O vacancy with added Cl near the SiO2–Si3N4 interface, 0.2 Å from interface 1 on the amorphous Si3N4 side by r²SCAN (remark: one site in one model; a metastable level in HSE06; the same calculation in HSE06 missed its lab check) => transition level above valence band of amorphous Si3N4 (+1/0) 1.73 eV
Ga vacancy near the interface of Si3N4 on the polar faces of Al0.25Ga0.75N, interface 1 (Si3N4 against metal-polar (0001) Al0.25Ga0.75N), 5.8 Å into Al0.25Ga0.75N, bonded to 4 N by HSE06 (remark: one site in one model; the defect moves or rebonds away from this site; this method missed its lab check) => transition level above valence band of amorphous Si3N4 (+3/0) 0.21 eV, transition level below conduction band of amorphous Si3N4 (+3/0) 4.23 eV
N vacancy in the vicinity of the a-Si3N4/a-Al2O3 interface, at a depth of 1.8 Å in amorphous Si3N4 from interface 2, 3-fold coordinated by Si by HISS (remark: one site in one model; the same calculation in HSE06 missed its lab check) => transition level above valence band of amorphous Si3N4 (+3/+1) 1.42 eV, transition level above valence band of amorphous Si3N4 (+1/0) 3.31 eV, transition level above valence band of amorphous Si3N4 (0/-1) 3.47 eV
interstitial H atom near the interface of Si3N4 with GaN(1-100), host a-Si3N4, depth from interface 2: 4.6 Å, bonded neighbors: 1 N at q = +1, 1 Si at q = -1 by HSE06 (remark: one site in one model; one charge is only metastable; this method missed its lab check) => transition level above valence band of amorphous Si3N4 (+1/-1) 2.92 eV, transition level below conduction band of amorphous Si3N4 (+1/-1) 1.52 eV